r2SCAN+rVV10 gives BaAu2SnSe4 (space group I222) a formation energy from the elements of -0.81 eV per atom.